With r2SCAN+rVV10, we obtain for KCeHg2Br8 (space group P-1) a nearest neighbours (Hg–Br) of 2.51 Å, a nearest neighbours (Ce–Br) of 2.88 Å and a nearest neighbours (K–Br) of 3.24 Å.
With DFT (r2SCAN), we obtain for hexagonal La7Pt5In6Ge3 (space group No. 174) a nearest neighbours (Pt–Ge) of 2.55 Å, a nearest neighbours (Pt–In) of 2.79 Å, a nearest neighbours (La–Pt) of 3.05 Å and a nearest neighbours (La–Ge) of 3.15 Å.
Calculations on rhombohedral Zr2Co3Ni (space group No. 166) with DFT (r2SCAN) yield a nearest neighbours (Co–Co) of 2.41 Å, a nearest neighbours (Co–Ni) of 2.51 Å and a nearest neighbours (Zr–Co) of 2.84 Å.
Calculations on KVOBr4 (space group C2) with r2SCAN+rVV10 yield a nearest neighbours (V–O) of 1.58 Å, a nearest neighbours (V–Br) of 2.43 Å and a nearest neighbours (K–Br) of 3.28 Å.
With DFT (r2SCAN), we obtain for tetragonal LaAu2Zn4 (space group No. 136) a nearest neighbours (Au–Zn) of 2.59 Å and a nearest neighbours (La–Au) of 3.16 Å.
Calculations on tetragonal ScTi2Co2 (space group No. 127) with DFT (r2SCAN) yield a nearest neighbours (Ti–Co) of 2.55 Å and a nearest neighbours (Sc–Co) of 2.77 Å.
Calculations on monoclinic La2CuAu2 (space group No. 12) with DFT (r2SCAN) yield a nearest neighbours (Cu–Au) of 2.57 Å and a nearest neighbours (La–Cu) of 3.10 Å.
With DFT (r2SCAN), we obtain for tetragonal Li2CaYF8 (space group No. 82) a nearest neighbours (Li–F) of 1.87 Å, a nearest neighbours (Y–F) of 2.25 Å and a nearest neighbours (Ca–F) of 2.33 Å.
With DFT (r2SCAN), we obtain for tetragonal VNi14In (space group No. 123) a nearest neighbours (Ni–Ni) of 2.42 Å, a nearest neighbours (Ni–In) of 2.52 Å and a nearest neighbours (V–Ni) of 2.52 Å.
With DFT (r2SCAN), we obtain for tetragonal Rh3Ir2Zn (space group No. 123) a nearest neighbours (Rh–Ir) of 2.67 Å, a nearest neighbours (Rh–Zn) of 2.67 Å and a nearest neighbours (Rh–Rh) of 2.71 Å.
With r2SCAN+U, we obtain for monoclinic LiIn2NpBr6 (space group No. 14) a nearest neighbours (Li–Br) of 2.75 Å, a nearest neighbours (Np–Br) of 2.90 Å and a nearest neighbours (In–Br) of 3.28 Å.
Calculations on tetragonal Ag2PuCl6 (space group No. 136) with r2SCAN+U yield a nearest neighbours (Pu–Cl) of 2.63 Å and a nearest neighbours (Ag–Cl) of 2.71 Å.
With DFT (r2SCAN), we obtain for tetragonal MoCo3Ni12 (space group No. 123) a nearest neighbours (Co–Ni) of 2.45 Å, a nearest neighbours (Ni–Ni) of 2.46 Å and a nearest neighbours (Mo–Ni) of 2.49 Å.
With r2SCAN+rVV10, we obtain for orthorhombic Ag3PtBr8 (space group No. 21) a nearest neighbours (Pt–Br) of 2.48 Å and a nearest neighbours (Ag–Br) of 2.65 Å.
Calculations on YTi2Ru3 (space group P4/mmm) with DFT (r2SCAN) yield a nearest neighbours (Ti–Ru) of 2.63 Å and a nearest neighbours (Y–Ru) of 2.93 Å.
With r2SCAN+rVV10, we obtain for C8H12N2NiO4S (space group Pmc21) a nearest neighbours (N–H) of 1.02 Å, a nearest neighbours (H–C) of 1.09 Å, a nearest neighbours (C–C) of 1.39 Å, a nearest neighbours (O–S) of 1.48 Å and a nearest neighbours (Ni–O) of 2.04 Å.
With DFT (r2SCAN), we obtain for tetragonal W4Mn (space group No. 87) a nearest neighbours (W–W) of 2.67 Å and a nearest neighbours (W–Mn) of 2.72 Å.
Calculations on tetragonal Sc2RhAl8 (space group No. 123) with DFT (r2SCAN) yield a nearest neighbours (Rh–Al) of 2.49 Å, a nearest neighbours (Al–Al) of 2.75 Å and a nearest neighbours (Sc–Al) of 2.89 Å.
Calculations on tetragonal Y2Rh5GeB2 (space group No. 127) with DFT (r2SCAN) yield a nearest neighbours (Rh–B) of 2.26 Å, a nearest neighbours (Rh–Ge) of 2.68 Å and a nearest neighbours (Y–B) of 2.68 Å.
With DFT (r2SCAN), we obtain for tetragonal LaMgZnIn2 (space group No. 119) a nearest neighbours (In–In) of 2.78 Å, a nearest neighbours (Mg–In) of 2.79 Å, a nearest neighbours (Zn–In) of 2.79 Å and a nearest neighbours (La–In) of 3.48 Å.
Calculations on orthorhombic Rb2VF6 (space group No. 71) with r2SCAN+U yield a nearest neighbours (V–F) of 1.84 Å and a nearest neighbours (Rb–F) of 2.99 Å.
With DFT (r2SCAN), we obtain for AcB2O4Br (space group P-1) a nearest neighbours (B–O) of 1.32 Å, a nearest neighbours (Ac–O) of 2.49 Å and a nearest neighbours (B–Br) of 3.06 Å.
Calculations on orthorhombic MgZn2O3 (space group No. 71) with DFT (r2SCAN) yield a nearest neighbours (Mg–O) of 2.10 Å and a nearest neighbours (Zn–O) of 2.12 Å.
With r2SCAN+rVV10, we obtain for monoclinic Sr3AsP (space group No. 15) a nearest neighbours (Sr–P) of 2.97 Å and a nearest neighbours (Sr–As) of 3.04 Å.
Calculations on C16H16BrNO3 (space group P-1) with r2SCAN+rVV10 yield a nearest neighbours (C–H) of 1.08 Å, a nearest neighbours (C–N) of 1.29 Å, a nearest neighbours (C–O) of 1.35 Å, a nearest neighbours (C–C) of 1.38 Å and a nearest neighbours (C–Br) of 1.91 Å.
Calculations on monoclinic C5H9N3O2 (space group No. 14) with r2SCAN+rVV10 yield a nearest neighbours (C–H) of 1.09 Å, a nearest neighbours (C–O) of 1.22 Å and a nearest neighbours (C–N) of 1.38 Å.
Calculations on tetragonal LaMn9Si4 (space group No. 140) with DFT (r2SCAN) yield a nearest neighbours (Mn–Si) of 2.39 Å, a nearest neighbours (Mn–Mn) of 2.44 Å and a nearest neighbours (La–Mn) of 3.33 Å.
With r2SCAN+rVV10, we obtain for trigonal RbKAsCl6 (space group No. 149) a nearest neighbours (As–Cl) of 2.38 Å, a nearest neighbours (K–Cl) of 3.06 Å and a nearest neighbours (Rb–Cl) of 3.27 Å.
With r2SCAN+rVV10, we obtain for PbIn6Cl8 (space group R-3) a nearest neighbours (In–Cl) of 2.80 Å and a nearest neighbours (Pb–Cl) of 2.85 Å.
With DFT (r2SCAN), we obtain for tetragonal Mg2Rh4AlSn (space group No. 123) a nearest neighbours (Mg–Rh) of 2.64 Å, a nearest neighbours (Rh–Al) of 2.64 Å and a nearest neighbours (Rh–Sn) of 2.70 Å.
Calculations on orthorhombic Ba2AgHfS5 (space group No. 36) with r2SCAN+rVV10 yield a nearest neighbours (Ag–S) of 2.38 Å, a nearest neighbours (Hf–S) of 2.46 Å and a nearest neighbours (Ba–S) of 3.06 Å.
Calculations on cubic ZrV4Mo (space group No. 216) with DFT (r2SCAN) yield a nearest neighbours (V–V) of 2.52 Å, a nearest neighbours (Zr–V) of 2.96 Å and a nearest neighbours (V–Mo) of 2.97 Å.